Computed values

ring-C6 adsorbed on Mo(321) (ring-C6: a ring of bare carbon atoms) was studied in RPBE//rev-vdW-DF2 (remark: the same calculation in rev-vdW-DF2 missed its lab check), where its ΔEf [CH4(g)/H2(g) reference] equals 10.23 eV. Within HSE06 (relaxed in HSE06), Cl interstitial defect in amorphous InGaZnO4, cooling rate = 270 K/ps (site where it relaxes to chloride at q = -1, with a Cl–Zn bond of 2.34 Å and a Cl–In bond of 2.53 Å, Fermi level at the CBM, referenced to ½Cl2) (remark: a learned potential made the glass; not checked against measurements; one site in one model) is found to have a defect formation energy, q = -1 of -1.16 eV. Within r²SCAN, N on O's site in amorphous In-Ga-Zn oxide (In:Ga:Zn = 1:1:2) (at an O site originally bonded to Ga at 1.83 Å, Zn at 1.95 Å, Zn at 1.97 Å, Zn at 2.05 Å, Fermi level at the conduction band minimum, against ½N2 and ½O2) (remark: a learned potential made the glass; not checked against measurements, and a related check on crystals missed; one site in one model; the holes would rather be in the valence band) is found to have a defect formation energy, q = +1 of 6.28 eV. Within optB88-vdW//rev-vdW-DF2, adsorbed CH3CCC on Co/Si-terminated CoSi2(110) (remark: the same calculation in rev-vdW-DF2 missed its lab check) is found to have a ΔEf [CH4(g)/H2(g) reference] of 4.87 eV. Within HSE06 (relaxed in HSE06), a-In-Ga-Zn-O (In:Ga:Zn = 5:1:6) containing an O_i defect (at a site where it rests at charge 0 as a peroxide ion, with O bonded to Ga at 1.88 Å, In at 2.37 Å, and O bonded to Zn at 2.01 Å, Zn at 2.12 Å, In at 2.36 Å, Fermi level at the conduction band minimum, against ½O2) (remark: a learned potential made the glass; not checked against measurements, and a related check on crystals missed; one site in one model) is found to have a defect formation energy, q = 0 of 1.38 eV. Within r²SCAN+rVV10//rev-vdW-DF2, Si-terminated NiSi2(111) slab carrying adsorbed Ni(CH3N(CH3)CH2C(CH3)O) (remark: the same calculation in rev-vdW-DF2 missed its lab check) is found to have an E_f [Ni(s)/CH4(g)/H2O(g)/NH3(g)/H2(g) references] of 3.67 eV. Within rev-vdW-DF2, CCHCCHC adsorbed on Ru(0001) precovered with 9.8 O per nm² (1.02 nm² cell) (remark: this method missed its lab check on clean surfaces; the layer rearranges into a higher form than its reference, and a lower one may exist) is found to have a ΔEf [CH4(g)/H2(g) reference] of 6.93 eV and a coverage-induced change in adsorption energy from the clean surface (positive if weaker) of 1.95 eV. Within DD-PBE0, interstitial N2 in amorphous In-Zn-O (In:Zn = 2:1) (at a site beside a void where it rests at charge 0 as an N2 molecule, with N bonded to Zn at 2.35 Å, and N bonded to Zn at 2.23 Å, Fermi level at the conduction band minimum, against N2 gas) (remark: a learned potential made the glass; not checked against measurements; without dispersion; one site in one model) is found to have a defect formation energy, q = 0 of 1.56 eV.